{"compound": "rhombohedral Se5Sn7Te2", "space_group": "R-3m, No. 166", "system": "shear strain of +2.25% between the [11-20] and [0001] directions", "method": "HSE", "calculated band gap [eV]": 0.0}
{"compound": "BaSrMg4Ag6", "space_group": "P6/mmm", "method": "HSE", "calculated band gap [eV]": 0.0}
{"compound": "tetragonal AgCuNb3", "space_group": "I4mm, No. 107", "method": "HSE", "calculated band gap [eV]": 0.0}
{"compound": "monoclinic LiNaPbSe4Zn", "space_group": "Pc, No. 7", "method": "HSE", "calculated band gap [eV]": 1.7}
{"compound": "rhombohedral AlMgO4Sc", "space_group": "R3m, No. 160", "method": "r²SCAN", "calculated band gap [eV]": 5.1}
{"compound": "cubic AlGeNi", "space_group": "F-43m, No. 216", "system": "+2.4% uniaxial strain parallel to [110]", "method": "HSE", "calculated band gap [eV]": 0.0}
{"compound": "monoclinic PtS3SeSn", "space_group": "Pm, No. 6", "method": "GW (G0W0 from r2SCAN)", "calculated band gap [eV]": 1.7}
{"compound": "Y4Se3SCl4", "space_group": "Fmm2", "method": "vdW-DF3-opt1", "calculated band gap [eV]": 2.3}
{"compound": "monoclinic Bi2NiPd8Pt", "space_group": "C2/m, No. 12", "system": "at 3 gigapascals", "method": "DFT-LDA", "calculated band gap [eV]": 0.0}
{"compound": "rhombohedral BaK2O8W2", "space_group": "R-3m, No. 166", "method": "GW (G0W0 from PBEsol)", "calculated band gap [eV]": 6.8}
{"compound": "orthorhombic Hg6STe5", "space_group": "C222, No. 21", "method": "r2SCANh", "remark": "doubtful: the k-points may have missed a band edge, or a crossing of bands", "calculated band gap [eV]": 0.2}
{"compound": "rhombohedral Al2In2P3Sb", "space_group": "R3m, No. 160", "system": "constrained to the Ga2Al2P3Sb lattice", "method": "r2SCAN+rVV10", "calculated band gap [eV]": 0.7}